{"formula": "Y2Ni2Cu3", "sg": "C2/m", "case": "(100) surface, 4.4 Å film", "xc": "DFT (r2SCAN)", "surface formation energy [J/m^2]": 1.13}
{"formula": "(11-20)-oriented ordered Mg0.4Zn0.6S0.8Te0.2 surface", "sg": "R3m, rhombohedral", "case": "7.9 Å thick film", "xc": "WC", "remark": "doubtful: it includes the strain energy of another functional's geometry", "surface formation energy [J/m^2]": 0.37}
{"formula": "(010)-oriented ordered Rb0.5K0.5PtO2 surface", "sg": "Amm2, orthorhombic", "case": "4.7 Å thick film", "xc": "DFT-PBEsol", "surface formation energy [J/m^2]": 0.16}
{"formula": "(100)-oriented SrAl2TiO6 surface", "sg": "C2/c, monoclinic", "case": "7.8 Å thick film", "xc": "DFT (LDA)", "remark": "doubtful: it includes the strain energy of another functional's geometry", "surface formation energy [J/m^2]": 0.69}
{"formula": "(010)-oriented TaAu5 surface", "sg": "Amm2, orthorhombic", "case": "5.6 Å thick film", "xc": "HSEsol", "remark": "doubtful: it includes the strain energy of another functional's geometry", "surface formation energy [J/m^2]": 1.20}
{"formula": "(010)-oriented CuPdBiSe3 surface", "sg": "P2_12_12_1, orthorhombic", "case": "11.9 Å thick film", "xc": "DFT-PBEsol", "surface formation energy [J/m^2]": 0.59}
{"formula": "(101)-oriented ordered CoGe0.2Si0.8 surface", "sg": "P4/m, tetragonal", "case": "9.7 Å thick film", "xc": "BEEF-vdW", "remark": "doubtful: it includes the strain energy of another functional's geometry", "surface formation energy [J/m^2]": 1.37}
{"formula": "Sc6RuGa2", "sg": "P-62m", "case": "(10-10) surface, 19.8 Å film", "xc": "DFT (r2SCAN)", "surface formation energy [J/m^2]": 1.35}
{"formula": "(101)-oriented BaLa4 surface", "sg": "I4/mmm, tetragonal", "case": "11.0 Å thick film", "xc": "PET-OMat-S (machine-learned potential)", "surface formation energy [J/m^2]": 0.55}
{"formula": "(101)-oriented Ti3CoPd2 surface", "sg": "P4/mmm, tetragonal", "case": "10.8 Å thick film", "xc": "DFT-PBEsol", "surface formation energy [J/m^2]": 2.37}
{"formula": "(110)-oriented RbAlS2 surface", "sg": "Ama2, orthorhombic", "case": "7.8 Å thick film", "xc": "HSE12+SOC", "remark": "doubtful: it includes the strain energy of another functional's geometry", "surface formation energy [J/m^2]": 0.57}
{"formula": "(11-20)-oriented La4AuAg2Ga surface", "sg": "R-3m, rhombohedral", "case": "7.9 Å thick film", "xc": "DFT (r2SCAN)", "surface formation energy [J/m^2]": 0.84}
{"formula": "(100)-oriented Ba2CuO3 surface", "sg": "Immm, orthorhombic", "case": "3.8 Å thick film", "xc": "hybrid DFT (HSE06)", "remark": "doubtful: it includes the strain energy of another functional's geometry", "surface formation energy [J/m^2]": 0.63}
{"formula": "(001)-oriented VW5Mo6 surface", "sg": "Immm, orthorhombic", "case": "13.3 Å thick film", "xc": "HISS", "remark": "doubtful: it includes the strain energy of another functional's geometry", "surface formation energy [J/m^2]": 3.77}
{"formula": "Hf2Ni4ZnIn", "sg": "P-3m1", "case": "(10-10) surface, 7.2 Å film", "xc": "DFT (r2SCAN)", "surface formation energy [J/m^2]": 2.29}
{"formula": "(0001)-oriented NbIr3 surface", "sg": "P6_3/mmc, hexagonal", "case": "8.9 Å thick film", "xc": "HSEsol", "remark": "doubtful: it includes the strain energy of another functional's geometry", "surface formation energy [J/m^2]": 3.24}
{"formula": "(110)-oriented Rb2CoO3 surface", "sg": "Cmce, orthorhombic", "case": "7.8 Å thick film", "xc": "hybrid DFT (HSE06)", "remark": "not the ground state; doubtful: it includes the strain energy of another functional's geometry", "surface formation energy [J/m^2]": 0.49}
{"formula": "BaSr", "sg": "P-3m1", "case": "(10-10) surface, 11.0 Å film", "xc": "DFT-PBEsol", "surface formation energy [J/m^2]": 0.39}
{"formula": "(110)-oriented Ti3W2Zn surface", "sg": "P4/mmm, tetragonal", "case": "4.5 Å thick film", "xc": "HSEsol", "remark": "doubtful: it includes the strain energy of another functional's geometry", "surface formation energy [J/m^2]": 2.60}
{"formula": "(110)-oriented InAl2As3 surface", "sg": "Cmc2_1, orthorhombic", "case": "12.3 Å thick film", "xc": "WC", "remark": "doubtful: it includes the strain energy of another functional's geometry", "surface formation energy [J/m^2]": 0.65}
{"formula": "(010)-oriented SrCuZn2Ga surface", "sg": "Imm2, orthorhombic", "case": "8.5 Å thick film", "xc": "hybrid DFT (HSE06)", "remark": "doubtful: it includes the strain energy of another functional's geometry", "surface formation energy [J/m^2]": 0.87}
{"formula": "GdOCl", "sg": "P4/nmm", "case": "(100) surface, 9.7 Å film", "xc": "PBEsol+D3(BJ)+U", "remark": "doubtful: it includes the strain energy of another functional's geometry", "surface formation energy [J/m^2]": 1.20}
{"formula": "BaCu2Se2", "sg": "Pnma", "case": "(001) surface, 10.6 Å film", "xc": "HISS", "remark": "doubtful: it includes the strain energy of another functional's geometry", "surface formation energy [J/m^2]": 0.59}
{"formula": "(100)-oriented MgLaY surface", "sg": "I4mm, tetragonal", "case": "3.7 Å thick film", "xc": "DFT-PBEsol", "surface formation energy [J/m^2]": 1.02}